Simulation summary

r2SCAN meta-GGA run on CaZrO3 in No. 140 (remark: has imaginary modes) finished: electronic permittivity = 4.27, refractive index = 2.07, birefringence = 0.036, reflectance below the gap = 0.121, electronic polarisability = 8.20 Å³ per formula unit, highest polar longitudinal frequency = 807 cm-1 [lab value: CaZrO3 (orthorhombic perovskite, Pnma): refractive index = 2.05 (at 589 nm, least principal value)]
HSE06 hybrid DFT run on CrGeON in No. 26 finished: electronic permittivity = 9.37, refractive index = 3.06, birefringence = 1.533, reflectance below the gap = 0.258, electronic polarisability = 9.54 Å³ per formula unit
r2SCAN meta-GGA run on AgGaS2 in No. 33 finished: electronic permittivity = 6.13, ionic permittivity = 2.76, refractive index = 2.48, birefringence = 0.053, reflectance below the gap = 0.180, electronic polarisability = 13.0 Å³ per formula unit [lab value: AgGaS2 (I-42d): size of the birefringence = 0.054 (at 10600 nm); AgGaS2 (chalcopyrite, I-42d): electronic permittivity = 5.7, refractive index = 2.32]
HSE06 hybrid DFT run on KSnAs in No. 186 finished: electronic permittivity = 8.68, refractive index = 2.95, birefringence = 0.687, reflectance below the gap = 0.243, electronic polarisability = 16.0 Å³ per formula unit
HSE06 hybrid DFT run on LaV(PO4)2 in No. 5 finished: electronic permittivity = 3.15, refractive index = 1.77, birefringence = 0.062, reflectance below the gap = 0.078, electronic polarisability = 15.1 Å³ per formula unit
r2SCAN meta-GGA run on KNaZnO2 in C2/c finished: electronic permittivity = 3.08, ionic permittivity = 10.2, refractive index = 1.76, birefringence = 0.114, reflectance below the gap = 0.075, electronic polarisability = 7.31 Å³ per formula unit
r2SCAN meta-GGA run on CsSc(SeO3)2 in No. 62 finished: electronic permittivity = 3.17, refractive index = 1.78, birefringence = 0.163, reflectance below the gap = 0.079, electronic polarisability = 17.4 Å³ per formula unit, highest polar longitudinal frequency = 893 cm-1
HSE06 hybrid DFT run on SrCaB5O9Cl·H2O in P1 finished: electronic permittivity = 2.70, refractive index = 1.64, birefringence = 0.032, reflectance below the gap = 0.059, electronic polarisability = 18.0 Å³ per formula unit
r2SCAN+U and HSE06 run on K2MnNb6Cl18 in No. 148 finished: electronic permittivity = 4.41, ionic permittivity = 5.12, refractive index = 2.10, birefringence = 0.007, reflectance below the gap = 0.126, electronic polarisability = 79.2 Å³ per formula unit
HSE06 hybrid DFT run on fresnoite-type Ba2VSi2O8 finished: electronic permittivity = 3.03, refractive index = 1.74, birefringence = 0.014, reflectance below the gap = 0.073, electronic polarisability = 18.2 Å³ per formula unit
r2SCAN and HSE06 run on SrGeIrO6 in No. 163 finished: electronic permittivity = 4.93, ionic permittivity = 8.89, refractive index = 2.22, birefringence = 0.520, reflectance below the gap = 0.144, electronic polarisability = 16.4 Å³ per formula unit
HSE06 hybrid DFT run on Ge2SeS in No. 26 finished: electronic permittivity = 11.4, refractive index = 3.37, birefringence = 0.131, reflectance below the gap = 0.294, electronic polarisability = 16.6 Å³ per formula unit
HSE06 hybrid DFT run on BaSrMn2O6 in P63/mmc finished: electronic permittivity = 5.41, refractive index = 2.33, birefringence = 0.276, reflectance below the gap = 0.159, electronic polarisability = 17.4 Å³ per formula unit
HSE06 hybrid DFT run on alpha-GeTe in No. 160 finished: electronic permittivity = 31.9, refractive index = 5.65, birefringence = 0.646, reflectance below the gap = 0.489, electronic polarisability = 11.8 Å³ per formula unit [lab value: electronic permittivity = 35 (2e+20 carriers per cm³), refractive index = 6 (distorted rock-salt, electronic part, low-frequency (long-wavelength) limit)]
HSE06 hybrid DFT run on MnSiO3 in No. 60 finished: electronic permittivity = 2.99, refractive index = 1.73, birefringence = 0.006, reflectance below the gap = 0.071, electronic polarisability = 5.55 Å³ per formula unit [lab value: MnSiO3 (rhodonite, P-1): refractive index = 1.733 (at 589 nm), size of the birefringence = 0.014 (natural gem material)]
HSE06 hybrid DFT run on FeAl2TeO8 in No. 65 finished: electronic permittivity = 4.67, refractive index = 2.16, birefringence = 0.352, reflectance below the gap = 0.135, electronic polarisability = 15.0 Å³ per formula unit
HSE06 hybrid DFT run on AgPb2Br5 in No. 15 finished: electronic permittivity = 5.40, refractive index = 2.32, birefringence = 0.084, reflectance below the gap = 0.159, electronic polarisability = 32.8 Å³ per formula unit
r2SCAN+U and HSE06 run on α-Ni2P2O7 in No. 14 finished: electronic permittivity = 3.04, ionic permittivity = 3.68, refractive index = 1.74, birefringence = 0.036, reflectance below the gap = 0.074, electronic polarisability = 11.4 Å³ per formula unit
r2SCAN+U and HSE06 run on Mn(SeO3)2 in No. 14 finished: electronic permittivity = 4.31, ionic permittivity = 5.41, refractive index = 2.08, birefringence = 0.221, reflectance below the gap = 0.123, electronic polarisability = 15.8 Å³ per formula unit
r2SCAN and r2SCAN+rVV10 run on WMo2Te2Se4 in No. 156 finished: electronic permittivity = 13.1, ionic permittivity = 0.54, refractive index = 3.62, birefringence = 1.587, reflectance below the gap = 0.322, electronic polarisability = 39.4 Å³ per formula unit
HSE06 hybrid DFT run on CrHfNbO6 in P42nm finished: electronic permittivity = 4.94, refractive index = 2.22, birefringence = 0.137, reflectance below the gap = 0.144, electronic polarisability = 14.0 Å³ per formula unit
HSE06 hybrid DFT run on La3MnGaS7 in No. 173 finished: electronic permittivity = 6.26, refractive index = 2.50, birefringence = 0.019, reflectance below the gap = 0.184, electronic polarisability = 42.1 Å³ per formula unit
HSE06 hybrid DFT run on HgAl2S4 in No. 227 finished: electronic permittivity = 6.44, refractive index = 2.54, birefringence = 0.000, reflectance below the gap = 0.189, electronic polarisability = 21.1 Å³ per formula unit
r2SCAN meta-GGA run on Al4GeS7 in No. 31 finished: electronic permittivity = 4.64, ionic permittivity = 3.78, refractive index = 2.15, birefringence = 0.086, reflectance below the gap = 0.134, electronic polarisability = 37.5 Å³ per formula unit
r2SCAN and r2SCAN+rVV10 run on Ba2YGaTe5 in No. 36 finished: electronic permittivity = 7.57, ionic permittivity = 6.47, refractive index = 2.75, birefringence = 0.195, reflectance below the gap = 0.218, electronic polarisability = 52.2 Å³ per formula unit
r2SCAN+U and HSE06 run on elpasolite (NH4)2NaCrF6 (remark: has imaginary modes) finished: electronic permittivity = 2.12, refractive index = 1.46, birefringence = 0.000, reflectance below the gap = 0.034, electronic polarisability = 9.87 Å³ per formula unit, highest polar longitudinal frequency = 3520 cm-1
r2SCAN+U and HSE06 run on CaLaCrVO6 in No. 7 finished: electronic permittivity = 5.25, ionic permittivity = 21.9, refractive index = 2.29, birefringence = 0.068, reflectance below the gap = 0.154, electronic polarisability = 15.8 Å³ per formula unit
HSE06 hybrid DFT run on NaB3H8 in No. 31 finished: electronic permittivity = 2.69, refractive index = 1.64, birefringence = 0.067, reflectance below the gap = 0.059, electronic polarisability = 8.27 Å³ per formula unit
r2SCAN+U and HSE06 run on fairfieldite (Ca2Mn(PO4)2·2H2O) finished: electronic permittivity = 2.71, ionic permittivity = 5.35, refractive index = 1.65, birefringence = 0.020, reflectance below the gap = 0.060, electronic polarisability = 16.7 Å³ per formula unit [lab value: refractive index = 1.644 (fairfieldite, at 589 nm, single tabulated value)]
HSE06 hybrid DFT run on Ba2Zr6BCl17 in No. 87 finished: electronic permittivity = 4.18, refractive index = 2.04, birefringence = 0.052, reflectance below the gap = 0.118, electronic polarisability = 79.0 Å³ per formula unit
HSE06 hybrid DFT run on AlGeTe3 in No. 162 finished: electronic permittivity = 9.92, refractive index = 3.15, birefringence = 0.922, reflectance below the gap = 0.268, electronic polarisability = 26.7 Å³ per formula unit
HSE06 hybrid DFT run on CeZrF7 in No. 4 finished: electronic permittivity = 2.16, refractive index = 1.47, birefringence = 0.008, reflectance below the gap = 0.036, electronic polarisability = 10.3 Å³ per formula unit